First-principles data

| formula | space group | case | method | remark | result |
|---|---|---|---|---|---|
| bare (101̄0) surface of AlN | - | ordered monolayer of the thiol C12H10S (R-SH → RS* + H*, R = biphenyl-4-yl, H* on a surface anion) | rev-vdW-DF2 | not checked against measurements; a small difference, which magnifies errors | reaction energy per added molecule (on going from 2.59 to 3.24 per nm², negative if favourable) -4.0 eV; reaction energy per added molecule (on going from 3.24 to 4.32 per nm², negative if favourable) -3.2 eV |
| wurtzite ZnO(0001) capacitor with short-circuited Cu(111) electrodes | - | 8 cation planes thick, fcc Cu strained to fit the film, abrupt single-domain model | RPBE on r²SCAN+rVV10 geometries | the same calculation in HSE06 missed its lab check; sensitive to the k-mesh; a band edge is near the Fermi level in r2SCAN+rVV10, so carriers may spill into the film | electron barrier (interface that the polarization points away from) -0.45 eV; electron barrier (interface that the polarization points toward) 0.02 eV; hole barrier (interface that the polarization points away from) 1.36 eV; hole barrier (interface that the polarization points toward) 0.89 eV |
| F-Ge(111) surface with each top Ge atom singly terminated | - | etch step (*Ge)GeF3 + H2O(g) → *GeH + GeF3(OH)(g) (H2O breaking the last Ge-Ge back bond; once the site has reacted with 2 F2), 1.25 nm² cell | r²SCAN+rVV10 | an adsorbed atom starts beneath the surface; other bonds change too | zero-point correction to the activation barrier (from the adsorbed state) -0.18 eV; zero-point correction to the transition-state energy (relative to the separated reactants) -0.05 eV |
| (100) face of cubic TaN carrying 7.8 adsorbed oxygen atoms per nm², with no adsorbates beforehand | - | 0.77 nm² cell | r²SCAN+rVV10 | a rebuilt layer, which a real surface needn't reach; r2SCAN+rVV10's magnetism here may be an artefact; the starting surface has a lower form | mean Bader charge before the modification (lifted surface Ta bonded to 4 O of the added atoms) 1.90 e; mean Bader charge after the modification (lifted surface Ta bonded to 4 O of the added atoms) 2.78 e; mean length of the intact back bonds to N before the modification (lifted surface Ta bonded to 4 O of the added atoms) 2.220 Å; mean length of the intact back bonds to N after the modification (lifted surface Ta bonded to 4 O of the added atoms) 1.908 Å |
| InAlP2 (P-4m2) with C on 12.5% of the Al sites (1.4×10²¹ cm⁻³) | - | ordered alloy, periodic array of neutral dopants, at the undoped r2SCAN lattice, site symmetry m, no spin-orbit coupling | TASK on r²SCAN geometries | not checked against measurements; another form is close in energy, and other methods may prefer it; the valence band edge is ill-defined | calculated mean energy of the third-lowest minority-spin impurity band in the gap (above the valence band edge) 2.42 eV; calculated bottom of the third-lowest minority-spin impurity band in the gap (above the valence band edge) 2.19 eV; calculated top of the third-lowest minority-spin impurity band in the gap (above the valence band edge) 2.62 eV; filling of the third-lowest minority-spin impurity band in the gap 0.0 %; share on C of the third-lowest minority-spin impurity band in the gap 15 %; share on C's neighbors of the third-lowest minority-spin impurity band in the gap 29 % |
| wurtzite-type GaN with calcium substituted on 16.7% and titanium on 16.7% of the cation sites | - | (0001) film at +2% biaxial strain, one quasi-random Ga32Ca8Ti8N48 cell, lowest unconstrained path found for polarization reversal in 48 formula units | r²SCAN+rVV10 | - | volume per cation site (at the transition state) 25.39 Å³; c/a ratio (at the transition state) 1.538; calculated band gap (at the transition state) 1.71 eV |
| GaN:Mg,Ge (16.7 and 16.7 cat%, respectively), layered hexagonal structure with the layers fixed flat | - | stress-free, one quasi-random Ga32Mg8Ge8N48 cell | HSE06 on r²SCAN+rVV10 geometries | this method missed its lab check | calculated band gap (counting any defect levels) 2.26 eV |
| amorphous In-Zn oxide (In:Zn = 1:1) | - | O atom (bonded to 3 In and 1 Zn at 2.06 to 2.32 Å), defect-free, quenched sample 7 | r²SCAN | such values missed their lab check; a learned potential made the glass | quadrupole coupling C_Q of ¹⁷O 2.55 MHz; field-gradient asymmetry η 0.78 |
| silicon (100) surface (2×1) whose dimers each carry one hydrogen atom and one OH group, with all the groups on the same side of the row | - | C atom (in C3HCoNO4; bonded to O and Co; one of 3 alike) of reacted Co(CO)3(NO) (turned into C3HCoNO4 (with H from the slab, on Si)), coverage 0.85 per nm² | r²SCAN on r²SCAN+rVV10 geometries | the surface is metastable, as it has a lower form; other products may be lower | Bader charge of C (ground state) 1.02 e; range of the initial-state C 1s shifts over the like atoms (highest less lowest) 0.12 eV |
| wurtzite GaN | P63mc | interstitial Mo, charge +4, atom: Ga with 4 N at 1.84 to 2.13 Å, 1 Mo at 2.44 Å and 3 Ga at 2.59 to 2.69 Å, 2.4 Å from the defect | r²SCAN | - | Bader charge of Ga (ground state) 1.50 e; change in the Bader charge of Ga (from the perfect crystal) -0.11 e |
| polar Pca2₁ HfO₂ containing Be on 3.12% of cation sites together with compensating O-site vacancies on 1.56% of O sites | - | (111) film at -2% biaxial strain, one quasi-random Hf31BeO63 cell, uniform polarization reversal with oxygen crossing the cation planes, through Pbcm | r²SCAN+rVV10 | this method missed its lab check; real films switch at far lower fields | intrinsic coercive field from the path's steepest slope (forward) 23.0 MV/cm; intrinsic coercive field from the path's steepest slope (backward) 17.1 MV/cm |
| (101) surface of α-cristobalite SiO₂ with 4.9 Q³ silanols/nm² | - | band of the C-C stretch of CH bonded to two C and Hf (the lower in wavenumber of 2 such; one mode per cell) at the reacting site after the step O-H* + Hf(MeCp)2Me(OMe) → O-Hf(MeCp)Me(OMe)* + MeCpH, 1.6 nm² cell | rev-vdW-DF2 | the product may have lower forms | mean length of the stretching bonds 1.423 Å |
| loss of one Cl atom from adsorbed Al(CH₂CHCH₂)Cl to the surface, forming Al(CH₂CHCH₂)* and Cl*, on Al-terminated NiAl(100) | - | - | harmonic transition-state theory on r²SCAN+rVV10//rev-vdW-DF2 | the same calculation in rev-vdW-DF2 missed its lab check on barriers | log10 of the forward rate constant in s⁻¹ (200 °C) 8.7; log10 of the forward rate constant in s⁻¹ (300 °C) 9.4; log10 of the forward rate constant in s⁻¹ (400 °C) 9.9; log10 of the backward rate constant in s⁻¹ (300 °C, per site at unit coverages) 7.5 |
| bare Ru(0001) surface | - | ordered monolayer of the thiol C6H5F9S (R-SH → RS* + ½ H2, R = 1H,1H,2H,2H-perfluorohexyl), 3.17 molecules per nm², 2 per cell | rev-vdW-DF2 | this kind of calculation missed its lab check | monolayer thickness (from the uncoated surface's top atom to the molecules', not counting H) 8.8 Å |
| cubic gallium arsenide (GaAs) | F4̄3m, #216 | substitutional P on the As site at the As core of a Lomer dislocation, Burgers vector 1/2⟨110⟩, line along ⟨110⟩, glide plane (001), core structure: 5/7 ring, one defect per 16.0 Å of line | HSE06 on r²SCAN geometries | the same calculation in r2SCAN missed its lab check in Si; the crystal between the cell's cores is strongly sheared | binding energy to the dislocation (positive if they attract, charge 0) 0.30 eV |
| Ge-N scission by H₃PO₄ at an oxidized Ge nitride surface (aqueous, cluster model GeF₃-NHGe(OH)₃) | - | 3 further explicit waters, etchant at 1 mol/L, associative path | ωB97M-V/SMD//B3LYP-D4 | this method missed its lab check; no saddle was found, so a constrained structure stands in for it | Gibbs energy of the first transition state relative to the separated reactants (Ge-O forms and H transfer, 25 °C) 23.0 kJ/mol |
| zinc-blende ZnSe | - | silver replacing zinc, in its lowest form at each charge | r²SCAN | not checked against measurements | isotropic principal value of the elastic dipole (positive if it expands the crystal) (charge -1, Fermi level at the valence band top) 2.8 eV |
| reaction Ni(CH2CHCH2)(Cp)* → Ni(cyclo[CCHCHCHCH])(CH2CHCH2)* + H* on Ni(111) | - | - | harmonic transition-state theory on r²SCAN+rVV10//rev-vdW-DF2 | the same calculation in rev-vdW-DF2 missed its lab check on barriers; an adsorbate's ring lies on the surface, and has nearly left its metal | log10 of the backward rate constant in s⁻¹ (300 °C, per site at unit coverages) -6.6 |
| cubic diamond (carbon) | - | tin–vacancy pair, charge +1, spin 1/2, about C2h symmetry, nucleus: C with 4 C at 1.54 to 1.55 Å, 2.41 Å from the atom with the most spin, mean of 2 alike | DD-PBE0 on HSE06 geometries | - | isotropic ¹³C hyperfine coupling a 11.8 MHz; axial ¹³C hyperfine coupling b (A∥ = a + 2b) 2.52 MHz; net spin on the atom (in its Voronoi cell) 0.018 electrons |
| Zn-substituted perovskite CaTiO₃ (1 Zn on Ca sites per 8 formula units) | - | stress-free, space group Pm, pseudocubic axes a ≤ b ≤ c | PBEsol on r²SCAN+rVV10 geometries | not checked against measurements | mean Born effective charge of Ca along a 2.42 e; mean Born effective charge of Ca along b 2.43 e; mean Born effective charge of Ca along c 2.52 e; mean Born effective charge of Zn along a 2.40 e; mean Born effective charge of Zn along b 2.29 e; mean Born effective charge of Zn along c 2.05 e |
| the reaction AlCl3* → AlCl2* + Cl* on Al-terminated RuAl(100) precovered with 13.0 F per nm² | - | 1.07 nm² cell | harmonic transition-state theory on rev-vdW-DF2 | this method missed its lab check on clean surfaces' barriers; the surface itself rearranges; the layer rearranges into a higher form than its reference, and a lower one may exist; the barrier may be too high, as the path starts above the reactants' lowest state; the saddle has no imaginary mode on a rigid slab; may be too fast, as any rise to the separated fragments isn't counted | log10 of the forward rate constant in s⁻¹ (200 °C) 7.9; log10 of the forward rate constant in s⁻¹ (300 °C) 8.6; log10 of the forward rate constant in s⁻¹ (400 °C) 9.1 |
| rutile SnO2 | P42/mnm | Ga on Sn's site next to Ta on Sn's site, charge +1, spin 1/2, about Cs symmetry, nucleus: Sn with 6 O at 2.05 to 2.09 Å, 4.86 Å from the atom with the most spin, mean of 2 alike | DD-PBE0 on HSE06 geometries | - | net spin on the atom (in its Voronoi cell) 0.000 electrons |
| α-aluminum oxide | R3̄c, #167 | zirconium replacing aluminum neighboring zinc replacing aluminum, charge +1, spin 1/2, about C1 symmetry, nucleus: Al with 6 O at 1.85 to 1.96 Å, 1.93 Å from the atom with the most spin | r²SCAN on HSE06 geometries | - | quadrupole coupling eQVzz/h of ²⁷Al 3.36 MHz; net spin on the atom (in its Voronoi cell) -0.005 electrons |
| amorphous SiO₂ capacitor with TiN(001) electrodes and 1.7 excess O atoms per nm² | - | Ti atom (bonded to 1 O at 1.84 Å and 5 N at 2.10 to 2.22 Å; bonded to the added O; in the electrode's outer plane) at interstitial O (1.8 Å into the amorphous SiO2 from the electrode's outer plane) in a stack | PBEsol ΔSCF on r²SCAN geometries | atoms' shifts narrowly missed their lab check; one small model of the interface | core-level Ti 2p3/2 binding energy (from the Fermi level, calibrated to one measured line) 456.20 eV; core-level Ti 2p binding-energy shift (relative to the mean line inside the electrode without the defect) 0.66 eV; initial-state part of the Ti 2p shift (relative to the mean line inside the electrode without the defect) 0.54 eV; final-state (screening) part of the Ti 2p shift (relative to the mean line inside the electrode without the defect) 0.12 eV |
| surface-hydroxylated anatase TiO₂(001) (4.7 OH_t/nm²) | - | surface Ti atom (bonded to 5 O, and to O of the adsorbate; 1.6 Å below the adsorbate-free surface's top heavy atom) beside intact adsorbed MeCHO, coverage 0.78 per nm² | PBEsol ΔSCF on r²SCAN+rVV10 geometries | the real surface's full reconstruction is left out; at best metastable, as a reacted form is lower; less sure for a transition metal in a compound | core-level Ti 2p3/2 binding-energy shift (relative to the substrate's own line) -0.03 eV |
| amorphous In-Ga oxide (In:Ga = 1:5) | - | O vacancy with one H 3.3 Å away (charge 0; as H on metal; the missing O was bonded to 3 Ga; the metals nearest to the vacant site are Ga at 1.4 Å, Ga at 1.8 Å, Ga at 2.2 Å, Ga at 3.2 Å and Ga at 3.6 Å) | HSE06 on r²SCAN geometries | not checked against measurements; a learned potential made the glass; this form is never the stable one in HSE06 | standard deviation of the whole ESR pattern from In, Ga and H hyperfine splittings 74.5 mT; standard deviation of the whole ESR pattern from In, Ga and H hyperfine splittings (without the nucleus that adds most) 19.1 mT; participation ratio of the spin (as a share of a cell of about 180 atoms) 0.039 |
| Sb_Mg-doped MgZnO₂ (Pmc21) at 12.5% site fraction, 2.6×10²¹ Sb/cm³ | - | ordered alloy, periodic array of neutral dopants, at the undoped r2SCAN lattice, site symmetry m, no spin-orbit coupling | LAK on r²SCAN geometries | not checked against measurements; the host is distorted throughout the cell; another form is close in energy, and other methods may prefer it | magnetic moment per dopant 1 μB; magnetic moment on Sb 0.38 μB; magnetic moment on Sb's neighbors 0.22 μB |
| cubic vanadium carbide (VC) | Fm3̄m, #225 | bound B–vacancy pair, with the vacancy on the V site, | RPBE on rescaled r²SCAN geometries | not checked against measurements; run without spin, though r2SCAN would give the crystal moments; the lone vacancy reconstructs, with host C displaced off the lattice sites | log10 of the vacancies per host atom needed to trap half of the B (100 °C) -29.1; log10 of the vacancies per host atom needed to trap half of the B (400 °C) -16.3; log10 of the vacancies per host atom needed to trap half of the B (800 °C) -10.4 |
| amorphous gallium zinc oxide with an atomic Ga:Zn ratio of 5:1 | - | O atom (bonded to 3 Ga at 1.84 to 1.95 Å), defect-free, quenched sample 3 | HSE06 on r²SCAN geometries | such values missed their lab check; a learned potential made the glass | quadrupole coupling C_Q of ¹⁷O 6.33 MHz |
| the gas-phase protolysis YCl3 + H2O2 → Y(OOH)Cl2 + HCl | - | - | PBE0-D3(BJ)//ωB97X-D3(BJ) | the same calculation in ωB97M-V missed its lab check on transition metals' reaction enthalpies | reaction enthalpy at 298 K 7.5 kJ/mol |
| elementary step HCOOH* → HCO* + OH* over Mo(110) in the presence of 1.7 preadsorbed C₆H₆ species per nm² | - | 1.75 nm² cell | RPBE//rev-vdW-DF2 | not checked against measurements | reaction energy (each species adsorbed separately) -1.22 eV |
| OH-terminated amorphous InGaZnO₄ (6.9 OH nm⁻²) | - | N atom (in C8H20N2OTa; bonded to C and Ta) of the adsorbed product of the step O-Ta(NtBu)(NEt2)2* + H2O → O-Ta(NtBu)(NEt2)(OH)* + HNEt2 (earlier: Ta(NtBu)(NEt2)3 binds at O-H and loses NEt2 as HNEt2), coverage 0.86 per nm² | r²SCAN on r²SCAN+rVV10 geometries | one small patch, and a learned potential made the glass; the surface is metastable, as it has a lower form; the product may have lower forms | Bader charge of N (ground state) -1.28 e; Bader charge of N (with the core hole, counting its charge) -1.14 e; adsorbate's gain of Bader electrons with the core hole (which overstates the charge transfer) 0.22 |